DFT results

PBE+D3(BJ) run on FeOCl-type BrNZr, two-dimensional (2D) nanosheet, 2-layer stack finished: ionization energy = 6.39 eV
SevenNet-0 (machine-learned potential) run on BaGaSn₄ [P3m1, no. 156] finished: volume = 29.7 Å³/atom
LDA run on Co₅Cu₂Ni [P2/m, no. 10] finished: computed band gap = 0.00 eV
revPBE run on CSiSnTi [P3m1, no. 156] finished: net magnetic moment = 0.33 μB/atom
PBE run on Al2GaP2As [Imm2], (010) surface, 7.9 Å film finished: ionization energy = 5.40 eV
HSE06@PBE run on Cd₄S₂SeTe(010) [Cm, no. 8], 4.3 Å thin film finished: ionization energy = 6.46 eV
PBEsol run on CoRh(11-20) [P-6m2, no. 187], 8.0 Å thin film finished: density of states within about 0.2 eV of the Fermi level = 1.474 states/eV per atom, spin polarisation near the Fermi level = -31.18 %, largest spin moment on one atom = 2.062 μB
rev-vdW-DF2 run on AgCrP2Se6 [C2], sheet, 1 layer finished: mean distance to the nearest neighbour = 2.327 Å, height between the outermost atoms = 3.398 Å, lattice constant a = 6.330 Å